Computed values

crystal & symmetry & case & method & remark & result & measured \\
\hline
K3SbSe4 & I-43m & - & G₀W₀@r²SCAN (with r²SCAN's spin-orbit coupling added) & - & calculated direct QP gap (G₀W₀+SOC) 3.11 eV; calculated difference between the direct and fundamental band gaps (G0W0+SOC) 0.00 eV & - \\
SrCu4Sn2 & I4/mcm & element: Sn & PET-MAD, harmonic, on a structure that the potential relaxed and DFT didn't & - & lowest Γ-point optical phonon frequency from a machine-learned potential (negative if imaginary) 61 cm^-1; highest zone-centre mode wavenumber from an ML force field neglecting LO/TO splitting 215 cm^-1; lowest vibrational wavenumber among modes that double the unit cell (machine-learned force field, negative when imaginary) 34 cm^-1; largest imaginary phonon frequency from a machine-learning potential (given as negative, 0 if none) 0 cm^-1; highest phonon frequency from a machine-learned interatomic potential 229 cm^-1; first moment of the normalised phonon DOS from a machine-learned potential 126 cm^-1 & - \\
SrDyAlO4 & I4mm & - & r²SCAN & - & formation energy -3.47 eV per atom & - \\
Ga2Te3 & Imm2 & - & HSE & - & calculated minimum direct band gap 1.17 eV & - \\
defect chalcopyrite CdAl2Se4 & - & - & TASK & - & calculated difference between the minimum direct gap and the fundamental gap with the TASK functional 0.02 eV & - \\
PbPdO2 & Imma & - & r²SCAN & - & density 9.43 g/cm^3; energy above the convex hull of competing phases -3 meV per atom; cohesive energy Ec 4.08 eV per atom & - \\
spinel ZnGa2O4 & Fd-3m & - & r²SCAN & - & static εr 10.5 & static permittivity 9.8 (spinel, ceramic) \\
MgNiF6 & P312 & - & r²SCAN+U & - & calculated minimum direct band gap 2.37 eV & - \\
YIr3C & Pm-3m & - & r²SCAN & - & magnetic moment per atom 0.00 μB/atom & - \\
NaBeN & P4/nmm & carriers: electrons & full matrix elements in PBEsol, on HSE06's bands & - & mobility of electrons from a full-matrix-element calculation 93 cm² V⁻¹ s⁻¹ & - \\
K3InP2 & Ibam & - & r²SCAN+rVV10 & - & pressure derivative of the average refractive index (dn/dP) -16.75 10⁻³ per GPa; max. stress optical coefficient (SOC) 30.57 per TPa; highest AO figure of merit for longitudinal acoustic waves 26.4 10⁻¹⁵ s³/kg; max. Brillouin FOM (n⁷p²/ρv) 98.6 10⁻⁹ m² s/kg & - \\
La2Ni3CuP4 & P-4m2 & - & a learned potential, quasi-harmonic to first order, on a structure that the potential relaxed and DFT didn't & - & MLIP-predicted c-axis CTE at room temperature 10.3 ppm/K & - \\
Li6BeO4 & Cmcm & temperature: 300, bands: hse06, carriers: holes, doping: 19 & AMSET (r²SCAN's bands fitted to HSE06's, with spin-orbit coupling) & - & p-type Seebeck coefficient S (10¹⁹ cm⁻³, 300 K, AMSET) 441 uV/K; (S²σ)_max for hole doping (AMSET, T = 300 K) 27.6 μW/(cm K²); ZT_max (p-type, T = 300 K, κph assumed) 0.45 & - \\
AgAu3 & I4/mmm & - & r²SCAN & - & density 16.62 g/cm^3; energy above the convex hull of competing phases -6 meV per atom; cohesive energy Ec 3.34 eV per atom; electronic DOS g(EF) 0.26 per eV per atom & - \\
LaAsS & P2_1/m & - & r²SCAN+D4 & - & formation energy -1.93 eV per atom & - \\
K3TlF4 & I4/mmm & - & r²SCAN with spin-orbit coupling & - & r2SCAN spin splitting at the valence band maximum 0.000 meV; r2SCAN-calculated Rashba SOC parameter α of the VB edge 0.00 eV Å; r²SCAN spin-splitting energy ΔE at the CBM 0.000 meV; Rashba coupling strength αR at the bottom of the conduction band in r2SCAN 0.00 eV Å; valley splitting at the valence band maximum (r2SCAN) 0.000 meV & - \\
Li4La7Sb5O24 & R3 & - & r²SCAN & - & average volume per atom 12.8 Å³/atom & - \\
SrNbO2N & Ima2 & - & r²SCAN with independent particles and r²SCAN's gap & - & ε∞ (IPA) 6.24; difference in optical absorption threshold between polarizations 0.27 eV & - \\
ZrTi2S6 & C2/m & - & r²SCAN & - & average volume per atom 21.5 Å³/atom & - \\
cubic spinel Zn2GeO4 & - & - & HSE & - & calculated minimum direct band gap 3.47 eV & Zn2GeO4 (R-3): band gap 4.68 eV \\
KYPt2Sb2 & P63/mmc & - & GGA-PBEsol & - & density 8.31 g/cm^3; electronic DOS g(EF) 0.87 per eV per atom & - \\
HgHfO3 & R-3c & - & r²SCAN & - & average volume per atom 13.0 Å³/atom & - \\
Hg3AsSe4Br & P6_3mc & - & r²SCAN+rVV10 & - & conduction-band density of states effective mass 0.37 mₑ; smallest principal value of the conduction-band effective mass tensor 0.19 mₑ; effective electron mass mn* in the direction of largest mass 0.42 mₑ; energy separation to the next conduction band at the CBM 0.68 eV; hole DOS mass 6.06 mₑ; smallest principal effective mass of holes 0.66 mₑ & - \\
TaO(PO4) & Cc & - & HSE & - & calculated minimum direct band gap 5.37 eV; density 5.33 g/cm^3 & - \\
Li2AlO2F & P-3m1 & - & HSE & - & calculated band gap 8.68 eV & - \\
LiTaMoO6 & R3 & - & DD-r²SCANH with spin-orbit coupling & - & lowest direct band-to-band transition energy minus band gap in DD-r2SCANH 0.05 eV & - \\
LaZnSn & P6_3mc & - & r²SCAN & - & density 6.76 g/cm^3; electronic DOS g(EF) 0.644 per eV per atom & - \\
K2ZnOS & Fmmm & - & r²SCAN & - & density 2.56 g/cm^3; cohesive energy Ec 3.08 eV per atom & - \\
VFeP & F-43m & - & GGA-PBE & - & smallest principal value of the conduction-band effective mass tensor 0.48 mₑ; effective electron mass mn* in the direction of largest mass 0.48 mₑ; conduction-band density of states effective mass 0.96 mₑ; energy separation to the next conduction band at the CBM 1.25 eV; closest approach in energy of the next band to the lowest conduction band in the vicinity of the CBM 1.14 eV; smallest principal effective mass of holes 1.09 mₑ & - \\
NbS & I4_1md & - & linear response in PBEsol & - & EPC constant λ 0.66 & - \\
ZnAl & P4/mmm & - & r²SCAN & - & solar-weighted absorptance of a planar surface 12 %; plasmonic figure of merit −ε′/ε″ at 633 nm 0.48; reflectance at 633 nm 68 %; visible light transmittance of a film 10 nm thick 9 %; reflectance difference between polarizations at 633 nm 9 points; principal plasma energy ratio ħω_p,mid/ħω_p,max 1 & - \\
YBiSb2O8 & C2 & - & r²SCAN & without LO-TO splitting & maximum zone-center phonon frequency (no LO-TO splitting) 709 cm^-1 & - \\